DFT results

Ti₂AlC (space group R-3m) / r²SCAN / per-atom electron population of the occupied Ti(3d) states: 2.8 / normalized first moment of the occupied Ti 3d projected density of states about EF: -2.36 eV / per-atom electron population of the occupied Al(3p) states: 2.4 / normalized first moment of the occupied Al 3p projected density of states about EF: -2.68 eV / per-atom electron population of the occupied C(2p) states: 3.3 / normalized first moment of the occupied C 2p projected density of states about EF: -3.55 eV